a-InGaZnO₄ (cooling rate 270 K/ps), O atom (bonded to 1 In, 1 Ga and 2 Zn; to 2 In and 2 Zn without the defect; 3.44 Å from the defect) at interstitial H (charge +1; as a hydroxyl; nearest metals Zn at 2.3 Å, In at 2.6 Å, Ga at 2.6 Å, Zn at 2.7 Å and In at 3.0 Å)
functional: HSE06 on r2SCAN geometries
remark: such values missed their lab check; a learned potential made the glass
¹⁷O quadrupole coupling constant (C_Q): -1.98 MHz

In-Ga-Zn oxide (amorphous, 1:1:4 metal atomic ratio), O atom (bonded to 3 In and 1 Ga; 3.26 Å from the defect) at interstitial H (charge -1; as a hydroxyl; nearest metals Zn at 2.3 Å, In at 2.6 Å, Ga at 2.7 Å, In at 2.8 Å and Ga at 2.8 Å)
functional: HSE06 on r2SCAN geometries
remark: such values missed their lab check; a learned potential made the glass; it may ionize in a larger cell; metals trap two of the electrons, and in HSE06 such forms are almost never as stable as charge +1
¹⁷O quadrupole coupling constant (C_Q): -2.01 MHz